First-principles data

RhTeS2 (space group C2/m, No. 12) by PET-OMat-S (machine-learned potential) → bulk modulus K 85 GPa
Ba2Co2RhAuB4 (space group C222, No. 21) by PBEsol → bulk modulus K 98 GPa
Zr3CN2 (space group P-62m, No. 189) by PBEsol → bulk modulus K 226 GPa
TiAl7 (space group P2/m) by PBEsol → bulk modulus K 94 GPa